Computed values

Formula	Space group	Case	Theory	Remark	Formation energy per atom [eV atom⁻¹]
CaIrAu	Imma	-	HSE06	-	-0.44
trigonal Ca<sub>2</sub>CdO<sub>3</sub>	No. 164	-	LDA	doubtful: it includes the strain energy of another functional's geometry	-2.64
Pb₃SnSeSTe₂	Pm	ordered, space group Pm, 40% unlike pairs	HSE06	-	-0.45
orthorhombic Sn<sub>2</sub>Si<sub>3</sub>	No. 74	-	AM05	doubtful: it includes the strain energy of another functional's geometry	0.14
orthorhombic Ga<sub>6</sub>AlNSb<sub>6</sub>	No. 44	-	HSE06	-	-0.15
orthorhombic Ca<sub>2</sub>GeSb<sub>2</sub>	No. 36	-	PET-OMat-S (machine-learned potential)	-	-0.64
ScZr5	Cm	-	SevenNet-0 (machine-learned potential)	-	-0.01
rhombohedral In<sub>2</sub>Al<sub>5</sub>P<sub>6</sub>As	No. 160	-	HSE06	-	-0.58
hexagonal YPd<sub>2</sub>Zn	No. 194	-	PET-OMAD-S (machine-learned potential)	-	-0.80
monoclinic MgCuInTe<sub>3</sub>	No. 8	-	PET-OMat-S+D3(BJ) (machine-learned potential)	-	-0.37
Tl2YBiS4	Imma	-	PET-OMAD-S (machine-learned potential)	-	-0.87
B4P3As	R3m	-	PET-OMat-S+D3(BJ) (machine-learned potential)	-	-0.33